DFT results

Formula & Symmetry & System & Theory & Calculated band gap [eV] & experiment \\
\hline
C7H9N & C2/c & at 3 GPa & PBEsol+D3(BJ) & 3.2 & - \\
Xe & Im-3m & - & RS-DDH+SOC & 9.4 & Xe (solid, Fm-3m): band gap 9.28 eV (exciton absorption spectrum) \\